Calculated properties

Calculations on AlHCl$_{2}$_ads → AlHCl_ads + Cl_ads on aluminum-terminated NiAl(100) with rev-vdW-DF2 yield a d(Al–Cl) at the transition state for the bond being cleaved of 2.98 angstrom, an imaginary frequency of the transition state (magnitude, rigid slab) of 82 cm^-1, a q$_{Bader}$(ads) at the TS of -1.56 e and a ZPVE correction to the forward barrier height of 0.00 eV.